Calculated properties

formula & symmetry & functional & result \\
\hline
Ti4ZnGaC2 & P-6m2 & r2SCAN & interband imaginary permittivity ε″ at 0.5 eV 34; interband imaginary permittivity ε″ at 0.75 eV 31; interband imaginary permittivity ε″ at 1 eV 30; interband imaginary permittivity ε″ at 1.25 eV 22; interband imaginary permittivity ε″ at 1.5 eV 20; interband imaginary permittivity ε″ at 2 eV 14 \\
C9H21ClF3N3Si & R3c & r2SCAN with spin–orbit coupling & valence-band spin-splitting energy 0.00 meV; conduction band spin-splitting energy 0.00 meV \\
Cs2AgI3 & Pnma & HSE06 & theoretical lowest direct bandgap 3.83 eV; theoretical SOC-corrected band gap 3.56 eV; theoretical lowest direct bandgap including spin-orbit interaction 3.56 eV \\
Zr4PdAl & I422 & r2SCAN & abs. cross section per particle volume (small sphere in water, 400–700 nm) 17 μm²/μm³; abs. cross section per particle volume (small sphere in water, 700–1350 nm) 4.2 μm²/μm³ \\
C19H10AuClF4NPS & P-1 & r2SCAN+rVV10 & average volume per atom 12 A^3/atom \\
Sr2PdAuIn4 & Amm2 & r2SCAN & wavelength of the dip in R(λ) 660 nm; R_min at the reflectivity dip 51 % \\
K2ZnGeS4 & I-4 & r2SCAN+rVV10 & formation enthalpy -1.1 eV/atom \\
Y2Fe5Si4 & Fmmm & r2SCAN & average Bader volume of Y 15.1 Å3; average Bader volume of Fe 14.5 Å3; average Bader volume of Si 16.4 Å3 \\